First-principles data

1. Ca3YAl8 (P3m1): r2SCAN Im ε_inter at ħω = 3 eV 16, Im ε_inter at ħω = 5 eV 5.7
2. Ag4ZnGa2 (Immm): r2SCAN Im ε_inter at ħω = 3 eV 9.3, Im ε_inter at ħω = 5 eV 3.5
3. Co4Al11 (P-1): r2SCAN Im ε_inter at ħω = 0.5 eV 57, Im ε_inter at ħω = 0.75 eV 31, Im ε_inter at ħω = 1 eV 28, Im ε_inter at ħω = 1.25 eV 27, Im ε_inter at ħω = 1.5 eV 24, Im ε_inter at ħω = 2 eV 22
4. ScPtZnAl (F-43m): r2SCAN Im ε_inter at ħω = 3 eV 11, Im ε_inter at ħω = 5 eV 11
5. Ti2NiN (Cmcm): r2SCAN Im ε_inter at ħω = 0.5 eV 71, Im ε_inter at ħω = 0.75 eV 36, Im ε_inter at ħω = 1 eV 27, Im ε_inter at ħω = 1.25 eV 24, Im ε_inter at ħω = 1.5 eV 27, Im ε_inter at ħω = 2 eV 23
6. HfZrBi (Pnma): r2SCAN Im ε_inter at ħω = 3 eV 15, Im ε_inter at ħω = 5 eV 10
7. Ba3Pt4Zn4 (I-43m): r2SCAN Im ε_inter at ħω = 3 eV 13, Im ε_inter at ħω = 5 eV 4.1
8. Mg2Pd4Pt2P (I4/mmm): r2SCAN Im ε_inter at ħω = 3 eV 9.6, Im ε_inter at ħω = 5 eV 6.0
9. NiSnSe4 (Imma): r2SCAN Im ε_inter at ħω = 0.5 eV 2.7, Im ε_inter at ħω = 0.75 eV 6.6, Im ε_inter at ħω = 1 eV 19, Im ε_inter at ħω = 1.25 eV 16, Im ε_inter at ħω = 1.5 eV 16, Im ε_inter at ħω = 2 eV 9.4
10. LaMgIr4 (F-43m): r2SCAN Im ε_inter at ħω = 0.5 eV 87, Im ε_inter at ħω = 0.75 eV 78, Im ε_inter at ħω = 1 eV 63, Im ε_inter at ħω = 1.25 eV 44, Im ε_inter at ħω = 1.5 eV 48, Im ε_inter at ħω = 2 eV 30
11. Y2ScIrGa3Ge2 (Amm2): r2SCAN Im ε_inter at ħω = 0.5 eV 23, Im ε_inter at ħω = 0.75 eV 7.5, Im ε_inter at ħω = 1 eV 6.8, Im ε_inter at ħω = 1.25 eV 13, Im ε_inter at ħω = 1.5 eV 18, Im ε_inter at ħω = 2 eV 23
12. ScZn8 (I4/mmm): r2SCAN Im ε_inter at ħω = 3 eV 16, Im ε_inter at ħω = 5 eV 4.6
13. Pd3Pt4Ge (I4/mmm): r2SCAN Im ε_inter at ħω = 0.5 eV 118, Im ε_inter at ħω = 0.75 eV 93, Im ε_inter at ħω = 1 eV 80, Im ε_inter at ħω = 1.25 eV 58, Im ε_inter at ħω = 1.5 eV 45, Im ε_inter at ħω = 2 eV 23
14. Ru2HfGe (Fm-3m): r2SCAN Im ε_inter at ħω = 3 eV 16, Im ε_inter at ħω = 5 eV 24
15. Sc5Rh2PdIn2 (P4/mbm): r2SCAN Im ε_inter at ħω = 3 eV 14, Im ε_inter at ħω = 5 eV 9.5
16. PtCu2Zn (P4/mmm): r2SCAN Im ε_inter at ħω = 0.5 eV 23, Im ε_inter at ħω = 0.75 eV 23, Im ε_inter at ħω = 1 eV 33, Im ε_inter at ħω = 1.25 eV 29, Im ε_inter at ħω = 1.5 eV 26, Im ε_inter at ħω = 2 eV 18
17. La3YRu2 (C2/m): r2SCAN Im ε_inter at ħω = 3 eV 19, Im ε_inter at ħω = 5 eV 7.4
18. Mo2RhPt6 (C2/m): r2SCAN Im ε_inter at ħω = 3 eV 24, Im ε_inter at ħω = 5 eV 6.8
19. Y3Pd2PtIn3 (P-62m): r2SCAN Im ε_inter at ħω = 0.5 eV 36, Im ε_inter at ħω = 0.75 eV 28, Im ε_inter at ħω = 1 eV 27, Im ε_inter at ħω = 1.25 eV 27, Im ε_inter at ħω = 1.5 eV 17, Im ε_inter at ħω = 2 eV 17
20. MgHf6Zr (Amm2): r2SCAN Im ε_inter at ħω = 0.5 eV 86, Im ε_inter at ħω = 0.75 eV 58, Im ε_inter at ħω = 1 eV 45, Im ε_inter at ħω = 1.25 eV 35, Im ε_inter at ħω = 1.5 eV 26, Im ε_inter at ħω = 2 eV 20
21. MgZr9In2 (P4/mmm): r2SCAN Im ε_inter at ħω = 0.5 eV 72, Im ε_inter at ħω = 0.75 eV 68, Im ε_inter at ħω = 1 eV 50, Im ε_inter at ħω = 1.25 eV 40, Im ε_inter at ħω = 1.5 eV 30, Im ε_inter at ħω = 2 eV 19
22. Y6C2AsSe3 (C2/m): r2SCAN Im ε_inter at ħω = 0.5 eV 3.2, Im ε_inter at ħω = 0.75 eV 0.62, Im ε_inter at ħω = 1 eV 0.44, Im ε_inter at ħω = 1.25 eV 0.41, Im ε_inter at ħω = 1.5 eV 0.93, Im ε_inter at ħω = 2 eV 5.9
23. YCd2 (P6/mmm): r2SCAN Im ε_inter at ħω = 0.5 eV 21, Im ε_inter at ħω = 0.75 eV 17, Im ε_inter at ħω = 1 eV 20, Im ε_inter at ħω = 1.25 eV 22, Im ε_inter at ħω = 1.5 eV 19, Im ε_inter at ħω = 2 eV 10
24. Cu3Al (Immm): r2SCAN Im ε_inter at ħω = 3 eV 13, Im ε_inter at ħω = 5 eV 7.2